{"compound": "Ca2Mg3Au2Ga", "space_group": "Cm", "method": "r²SCAN", "resistivity times mean free path along worst axis [×10⁻¹⁶ Ω m²]": 26.1}
{"compound": "La₆Zn₅", "space_group": "Immm, no. 71", "method": "r²SCAN", "absorption of a small sphere in water (400 to 700 nm) [μm²/μm³]": 20, "absorption of a small sphere in water (700 to 1350 nm) [μm²/μm³]": 5.2}
{"compound": "ordered Sr₀.₅Ca₀.₅RhN", "space_group": "P4̄m2, no. 115", "method": "r²SCAN", "energy of formation [eV/atom]": -0.69}
{"compound": "MoS2", "space_group": "P-6m2", "method": "r²SCAN+rVV10", "remark": "elastically unstable", "elastic constant (C11) [GPa]": 212, "elastic constant (C12) [GPa]": 54.0, "elastic constant (C13) [GPa]": 5.1, "elastic constant (C33) [GPa]": 35.0, "elastic constant (C44) [GPa]": -7.7}
{"compound": "CaZr4Ru5", "space_group": "P4/mmm", "method": "r²SCAN", "volume [Å³/atom]": 17.8}
{"compound": "Fe₃PdP₈", "space_group": "P2/m, no. 10", "method": "r²SCAN", "elastic constant (C46) [GPa]": -4.5}
{"compound": "Sc₁₀As₃Se₃", "space_group": "P6̄2m, no. 189", "method": "r²SCAN", "states at the Fermi level [per eV per atom]": 0.47}
{"compound": "LaCuSe₂", "space_group": "P3m1, no. 156", "method": "r²SCAN+rVV10", "field gradient Vzz (La) [×10²¹ V/m²]": 1.58, "field gradient's asymmetry (La)": 0.00, "quadrupole coupling size (La) [MHz]": 7.87, "highest NQR line (La) [MHz]": 1.69, "field gradient Vzz (Cu) [×10²¹ V/m²]": -0.99, "field gradient's asymmetry (Cu)": 0.00}
{"compound": "GaSn₂Bi", "space_group": "P4/mmm, no. 123", "method": "r²SCAN+rVV10", "plasma frequency [eV]": 7.87, "rms Fermi velocity [×10⁵ m/s]": 11.8, "resistivity times mean free path [×10⁻¹⁶ Ω m²]": 9.99, "lowest plasma frequency [eV]": 7.46, "highest plasma frequency [eV]": 8.64, "resistivity times mean free path along best axis [×10⁻¹⁶ Ω m²]": 8.69}
{"compound": "K₂AgCr₂O₈·2H₂O", "space_group": "P1̄, no. 2", "method": "HSE", "computed least direct gap [eV]": 2.32}
{"compound": "MgCuAu₂", "space_group": "P4/mmm, no. 123", "method": "r²SCAN", "remark": "metallic, and in good metals electrons carry most of the heat", "bulk over shear modulus": 3.92, "longitudinal sound speed [km/s]": 3.59, "transverse sound speed [km/s]": 1.56, "mean sound speed [km/s]": 1.77, "Debye temperature [K]": 210, "minimum lattice thermal conductivity [W/(m K)]": 0.59}
{"compound": "Ba₄Cu₃SnO₉", "space_group": "Pm3̄n, no. 223", "method": "r²SCAN", "volume [Å³/atom]": 14.9}
{"compound": "Cs₂Cu₂NpSe₄", "space_group": "C2/m, no. 12", "method": "r²SCAN+rVV10", "electron density of states mass [m_e]": 6.8, "effective density of conduction states at 300 K [per cm³]": 4.5e+20, "distance to the next conduction band of its spin [eV]": 0.01, "hole mass [m_e]": 1.1, "hole density of states mass [m_e]": 2.8, "effective density of valence states at 300 K [per cm³]": 1.2e+20}
{"compound": "Dy₂O₃", "space_group": "R3̄c, no. 167", "experiment": "Dy2O3 (cubic, Ia-3): density 8.17 g/cm³ (theoretical density)", "method": "r²SCAN", "remark": "4f levels left out", "energy above hull [meV/atom]": 50, "density [g/cm³]": 8.55}
{"compound": "CaZn(SO₄)₂", "space_group": "P3̄, no. 147", "method": "r²SCAN", "electrons per atom (filled shells, Zn 3d)": 10, "band centre from the valence band top (filled shells, Zn 3d) [eV]": -3.73, "electrons per atom (filled shells, S 3p)": 1.2, "band centre from the valence band top (filled shells, S 3p) [eV]": -6.08, "electrons per atom (filled shells, O 2p)": 5.0, "band centre from the valence band top (filled shells, O 2p) [eV]": -2.89}
{"compound": "Sr2AcAlO5", "space_group": "I4/mcm", "method": "r²SCAN", "energy above hull [meV/atom]": 6, "cohesive energy [eV/atom]": 6.08, "density [g/cm³]": 6.52, "formation energy with spin-orbit coupling [eV/atom]": -3.312}
{"compound": "LiNd₄Ge₄", "space_group": "Pnma, no. 62", "method": "r²SCAN", "energy of formation [eV/atom]": -0.92}
{"compound": "Sc₂MnFeSi₂C", "space_group": "Cm, no. 8", "method": "r²SCAN", "elastic constant (C44) [GPa]": 118, "elastic constant (C55) [GPa]": 83.6, "elastic constant (C66) [GPa]": 79.2, "elastic constant (C15) [GPa]": 14.3, "elastic constant (C25) [GPa]": 0.4, "elastic constant (C35) [GPa]": -1.1}
{"compound": "Cs₄CaCd₃Br₁₂", "space_group": "Im3̄m, no. 229", "method": "r²SCAN+rVV10", "nearest neighbours (Cd–Br) [Å]": 2.72, "nearest neighbours (Ca–Br) [Å]": 2.82, "nearest neighbours (Cs–Br) [Å]": 3.91}
{"compound": "TaFe₄Ir", "space_group": "F4̄3m, no. 216", "method": "r²SCAN", "volume [Å³/atom]": 12.9}
{"compound": "TaCoSi", "space_group": "Pnma, no. 62", "method": "r²SCAN", "elastic constant (C11) [GPa]": 433, "elastic constant (C12) [GPa]": 175, "elastic constant (C13) [GPa]": 145, "elastic constant (C22) [GPa]": 389, "elastic constant (C23) [GPa]": 187, "elastic constant (C33) [GPa]": 439}
{"compound": "UMoO₅", "space_group": "C2/c, no. 15", "method": "r²SCAN+U", "magnetisation [T]": 0.24}
{"compound": "Fr₂AgCl₅", "space_group": "I4mm, no. 107", "method": "r²SCAN+rVV10 shifted to the HSE06 gap", "refractive index at long wavelengths": 2.41, "electronic permittivity": 5.82, "refractive index at 589 nm": 1.06, "birefringence at long wavelengths": 0.657, "birefringence at 589 nm": 0.121, "onset of direct absorption at 1 per μm [eV]": 1.27}
{"compound": "Ac₃Ru₂O₁₀", "space_group": "C2/m, no. 12", "method": "r²SCAN", "mean Bader basin volume (Ac) [Å³]": 20.6, "mean Bader basin volume (Ru) [Å³]": 9.4, "mean Bader basin volume (O) [Å³]": 13.0}
{"compound": "Ba₂Cu₂PaSe₅", "space_group": "C2/m, no. 12", "method": "r²SCAN+rVV10 shifted to the HSE06 gap", "refractive index at long wavelengths": 2.57, "electronic permittivity": 6.59, "refractive index at 589 nm": 2.76, "birefringence at long wavelengths": 0.130, "birefringence at 589 nm": 0.162, "onset of direct absorption at 1 per μm [eV]": 1.70}
{"compound": "La₂YMg₉", "space_group": "R3̄m, no. 166", "method": "r²SCAN", "permittivity at 633 nm (ε1)": -11, "permittivity at 633 nm (ε2)": 19}
{"compound": "Tl₂CdSnTe₄", "space_group": "I4̄2m, no. 121", "method": "r²SCAN+rVV10", "band centre from the valence band top (filled shells, Sn 5s) [eV]": -8.03, "electrons per atom (filled shells, Sn 5p)": 2.3, "electrons per atom (filled shells, Te 5s)": 1.8, "band centre from the valence band top (filled shells, Te 5s) [eV]": -10.84, "electrons per atom (filled shells, Te 5p)": 4.5, "band centre from the valence band top (filled shells, Te 5p) [eV]": -2.16}
{"compound": "Pd2Cu8Zn", "space_group": "P-1", "method": "r²SCAN", "energy of formation [eV/atom]": -0.10}
{"compound": "Bi₂Sn₂O₇", "space_group": "Cc, no. 9", "method": "r²SCAN", "volume [Å³/atom]": 14.1}
{"compound": "MgNiRuSn", "space_group": "F-43m", "method": "r²SCAN", "reflectance (450 nm) [%]": 43, "reflectance (550 nm) [%]": 46, "reflectance (633 nm) [%]": 52, "reflectance (650 nm) [%]": 54}
{"compound": "Y₂Ag₂Zn₃", "space_group": "C2/m, no. 12", "method": "r²SCAN", "elastic constant (C46) [GPa]": -1.7}
{"compound": "La6Se5S", "space_group": "C2/m", "method": "r²SCAN+rVV10", "states at the Fermi level [per eV per atom]": 0.58}